r2SCAN + SOC gives orthorhombic FeCr2GeN (space group Pmm2, No. 25) a N orbital moment for magnetization along the a axis of -0.002 μB and an orbital moment μL of N for b-axis magnetisation of 0.003 μB.
r2SCAN + SOC gives MnPd2Cu5 (space group Pbam) a Mn orbital moment for magnetization along the a axis of 0.013 μB and a local orbital moment on Mn for spin quantisation along the c axis of 0.011 μB.
r2SCAN + SOC predicts that tetragonal GaPtPdMn (space group I-4m2, No. 119) has a local orbital moment on Mn for spin quantisation along the c axis of 0.017 μB and a Mn orbital moment for magnetization along the a axis of 0.026 μB.
r2SCAN + SOC gives Na2MnN2 (space group Ibam) a m_orb(Mn) for M ∥ [1 0.01 0] of -0.019 μB and a m_orb(Mn) for M ∥ [−0.02 1 0] of -0.016 μB.
r2SCAN + SOC predicts that orthorhombic NiCoGe2 (space group Pmc21, No. 26) has an orbital moment μL of Co for b-axis magnetisation of 0.029 μB and a Co orbital moment for magnetization along the a axis of 0.022 μB.
r2SCAN + SOC predicts that rhombohedral AlFeLa2O6 (space group R-3, No. 148) has a m_orb(Fe) for M ∥ [1 0.92 0] of 0.016 μB and a m_orb(Fe) for M ∥ [−0.76 1 0.27] of 0.016 μB.
r2SCAN + SOC gives tetragonal Ir4Cr3W (space group I4/mmm, No. 139) a local orbital moment on Ir for spin quantisation along the c axis of 0.012 μB and an Ir orbital moment for magnetization along the a axis of 0.016 μB.
r2SCAN + SOC predicts that tetragonal CrMoSc2 (space group P4mm, No. 99) has a local orbital moment on Mo for spin quantisation along the c axis of -0.004 μB and a Mo orbital moment for magnetization along the a axis of -0.004 μB.
r2SCAN + SOC predicts that rhombohedral Fe8HfSc3 (space group R3m, No. 160) has a local orbital moment on Hf for spin quantisation along the c axis of -0.051 μB and a Hf orbital moment for magnetization along the a axis of -0.053 μB.
r2SCAN + SOC predicts that tetragonal Al2RhFe (space group P4/mmm, No. 123) has a local orbital moment on Fe for spin quantisation along the c axis of 0.053 μB and a Fe orbital moment for magnetization along the a axis of 0.051 μB.
r2SCAN + SOC predicts that monoclinic HfCr2S4 (space group C2/m, No. 12) has a m_orb(Cr) for M ∥ [0.90 0 1] of -0.017 μB, a m_orb(Hf) for M ∥ [0.90 0 1] of -0.054 μB, an orbital moment μL of Cr for b-axis magnetisation of -0.012 μB and an orbital moment μL of Hf for b-axis magnetisation of -0.026 μB.
r2SCAN + SOC gives orthorhombic CrCuGeS4 (space group Imma, No. 74) a Cr orbital moment for magnetization along the a axis of -0.016 μB and a local orbital moment on Cr for spin quantisation along the c axis of -0.016 μB.
r2SCAN + SOC gives FeCo3 (space group P-1) a m_orb(Fe) for M ∥ [0.11 1 0.37] of 0.052 μB and a m_orb(Fe) for M ∥ [−0.49 0.11 1] of 0.053 μB.
r2SCAN + SOC gives orthorhombic Pt4CoFe3 (space group Pmma, No. 51) a local orbital moment on Co for spin quantisation along the c axis of 0.068 μB and a Co orbital moment for magnetization along the a axis of 0.080 μB.
r2SCAN + SOC predicts that ScNbCoRu (space group P4mm) has a local orbital moment on Ru for spin quantisation along the c axis of -0.002 μB and a Sc orbital moment for magnetization along the a axis of -0.006 μB.
r2SCAN + SOC gives CoPd2 (space group C2/m) a m_orb(Co) for M ∥ [0.71 0 1] of 0.083 μB and a m_orb(Co) for M ∥ [−0.46 0 1] of 0.078 μB.